Calculated properties

## monoclinic P21/c ZrO2 with uncompensated V_O on 1.56% of the O sites, coherent with the polar phase's (001) plane at 0% biaxial strain, in its own energetically preferred orientation, Zr32O63 simulation cell
r2SCAN+rVV10 results
remark: not checked against measurements
shortest edge length of the pseudo-cubic unit cell: 5.061 Å
b_pc (a_pc ≤ b_pc ≤ c_pc): 5.265 Å
longest pseudocubic lattice constant: 5.270 Å

## monoclinic (P21/c) HfO2 with Gd on 6.25% of the cation sites and compensating vacancies on 1.56% of the O sites, clamped to the polar phase's (001) plane at +1% biaxial strain, in its own lowest orientation, one quasi-random Hf30Gd2O63 cell
DFT-LDA results
remark: not checked against measurements
shortest edge length of the pseudo-cubic unit cell: 5.046 Å
b_pc (a_pc ≤ b_pc ≤ c_pc): 5.204 Å
longest pseudocubic lattice constant: 5.251 Å

## HfO2 with the monoclinic P21/c structure and 6.25% cationic substitution by Ti, polar-phase (001) in-plane lattice, ε_∥ = -3%, this phase in its lowest-energy epitaxial orientation, single quasirandom Hf30Ti2O64 supercell
r2SCAN+rVV10 results
remark: not checked against measurements
shortest edge length of the pseudo-cubic unit cell: 4.849 Å
b_pc (a_pc ≤ b_pc ≤ c_pc): 5.065 Å
longest pseudocubic lattice constant: 5.362 Å

## O-deficient, Zn-doped monoclinic ZrO2 (P21/c), 3.12% of cation sites holding Zn and 1.56% of O sites empty for charge neutrality, fully relaxed, single Zr31ZnO63 SQS
r2SCAN+rVV10 results
remark: not checked against measurements
shortest edge length of the pseudo-cubic unit cell: 5.135 Å
b_pc (a_pc ≤ b_pc ≤ c_pc): 5.218 Å
longest pseudocubic lattice constant: 5.298 Å

## P42/nmc tetragonal HfO2 containing 6.25% tin on the metal sites, polar-phase (001) in-plane lattice, ε_∥ = -2%, this phase in its lowest-energy epitaxial orientation, single quasirandom Hf30Sn2O64 supercell
DFT (PBEsol) results
remark: not checked against measurements; the tetragonal cell is distorted, and is tetragonal only on average
shortest edge length of the pseudo-cubic unit cell: 4.917 Å
b_pc (a_pc ≤ b_pc ≤ c_pc): 5.129 Å
longest pseudocubic lattice constant: 5.249 Å

## antipolar Pbca Hf0.5Zr0.5O2 co-doped with 12.5% Al on the cation sublattice and 6.25% F on the anion sublattice, fully relaxed, single Hf14Zr14Al4O60F4 SQS
r2SCAN+rVV10 results
remark: not checked against measurements
shortest edge length of the pseudo-cubic unit cell: 4.997 Å
b_pc (a_pc ≤ b_pc ≤ c_pc): 5.049 Å
longest pseudocubic lattice constant: 5.205 Å

## tetragonal (P42/nmc) HfO2 with Sc on 6.25% of the cation sites and compensating vacancies on 1.56% of the O sites, clamped to the polar phase's (001) plane at -1% biaxial strain, in its own lowest orientation, one quasi-random Hf30Sc2O63 cell
DFT-LDA results
remark: not checked against measurements
shortest edge length of the pseudo-cubic unit cell: 4.927 Å
b_pc (a_pc ≤ b_pc ≤ c_pc): 5.016 Å
longest pseudocubic lattice constant: 5.123 Å

## non-polar orthorhombic (Pbcn) HfO2 with Ce on 12.5% of the cation sites, with the dopants filling adjacent cation planes in turn, normal to the polar phase's c axis, Hf28Ce4O64 cell at its equilibrium lattice parameters
DFT (PBEsol) results
shortest edge length of the pseudo-cubic unit cell: 4.992 Å
b_pc (a_pc ≤ b_pc ≤ c_pc): 5.224 Å
longest pseudocubic lattice constant: 5.681 Å

## tetragonal (P42/nmc) ZrO2 with Te on 3.12% of the cation sites, stress-free, one quasi-random Zr31TeO64 cell
r2SCAN meta-GGA results
remark: not checked against measurements
shortest edge length of the pseudo-cubic unit cell: 5.105 Å
b_pc (a_pc ≤ b_pc ≤ c_pc): 5.105 Å
longest pseudocubic lattice constant: 5.241 Å

## (Al,Sc):Hf0.5Zr0.5O2, tetragonal P42/nmc, 3.12% Al plus 3.12% Sc cation-site substitution with compensating vacancies on 1.56% of O sites, fully relaxed, single Hf15Zr15AlScO63 SQS
DFT-LDA results
remark: not checked against measurements; the tetragonal cell is distorted, and is tetragonal only on average
shortest edge length of the pseudo-cubic unit cell: 5.012 Å
b_pc (a_pc ≤ b_pc ≤ c_pc): 5.024 Å
longest pseudocubic lattice constant: 5.097 Å

## monoclinic (P21/c) Hf0.5Zr0.5O2 with Ge on 6.25% of the cation sites, stress-free, one quasi-random Hf15Zr15Ge2O64 cell
r2SCAN+rVV10 results
remark: not checked against measurements
shortest edge length of the pseudo-cubic unit cell: 5.103 Å
b_pc (a_pc ≤ b_pc ≤ c_pc): 5.141 Å
longest pseudocubic lattice constant: 5.323 Å

## tetragonal P42/nmc ZrO2 co-doped with Al on 12.5% of cation sites and F on 6.25% of anion sites, fully relaxed, single Zr28Al4O60F4 SQS
r2SCAN+rVV10 results
remark: not checked against measurements
shortest edge length of the pseudo-cubic unit cell: 5.035 Å
b_pc (a_pc ≤ b_pc ≤ c_pc): 5.070 Å
longest pseudocubic lattice constant: 5.217 Å

## HfO2:V,N (P21/c monoclinic) with 6.25% cation-site V and 3.12% anion-site N, fully relaxed, single Hf30V2O62N2 SQS
r2SCAN+rVV10 results
remark: not checked against measurements
shortest edge length of the pseudo-cubic unit cell: 5.088 Å
b_pc (a_pc ≤ b_pc ≤ c_pc): 5.155 Å
longest pseudocubic lattice constant: 5.263 Å

## Hf0.5Zr0.5O2:Gd,F (P21/c monoclinic) with 6.25% cation-site Gd and 3.12% anion-site F, fully relaxed, single Hf15Zr15Gd2O62F2 SQS
r2SCAN+rVV10 results
remark: not checked against measurements
shortest edge length of the pseudo-cubic unit cell: 5.144 Å
b_pc (a_pc ≤ b_pc ≤ c_pc): 5.225 Å
longest pseudocubic lattice constant: 5.300 Å

## tetragonal (P42/nmc) Hf0.5Zr0.5O2 with Y on 6.25% of the cation sites and compensating vacancies on 1.56% of the O sites, clamped to the polar phase's (001) plane at +3% biaxial strain, in its own lowest orientation, one quasi-random Hf15Zr15Y2O63 cell
DFT-LDA results
remark: not checked against measurements; the tetragonal cell is distorted, and is tetragonal only on average
shortest edge length of the pseudo-cubic unit cell: 5.014 Å
b_pc (a_pc ≤ b_pc ≤ c_pc): 5.163 Å
longest pseudocubic lattice constant: 5.363 Å

## t-HfO2:Mg (P42/nmc) with 3.12% Mg on the cation sublattice and 1.56% charge-compensating V_O on the O sublattice, polar-phase (001) in-plane lattice, ε_∥ = -2%, this phase in its lowest-energy epitaxial orientation, single quasirandom Hf31MgO63 supercell
DFT (PBEsol) results
remark: not checked against measurements
shortest edge length of the pseudo-cubic unit cell: 4.915 Å
b_pc (a_pc ≤ b_pc ≤ c_pc): 5.116 Å
longest pseudocubic lattice constant: 5.185 Å